Simulation summary

r²SCAN+rVV10 predicts that Al7Te8I5 (P1) has a formation energy of -0.6 eV/atom.
r²SCANh gives YBi22CuAl8O48 (Pm) a formation energy of -1.7 eV/atom.
r²SCAN+rVV10 predicts that BaMgSi (P4/nmm) has a formation energy of -0.5 eV/atom.
DFT-LDA gives Hf16Ni31HgAl16 (I-4m2) a formation energy of -0.6 eV/atom.
r2SCAN meta-GGA predicts that Ti4TaTe4 (I4/m) has a formation energy of -0.7 eV/atom.
r2SCAN meta-GGA gives CoCu2In3 (Cmmm) a formation energy of 0.0 eV/atom.
r2SCAN meta-GGA predicts that Mg4Pd12B (Im-3m) has a formation energy of -0.5 eV/atom.
r2SCAN meta-GGA gives La3Ge2 (R-3) a formation energy of -0.9 eV/atom.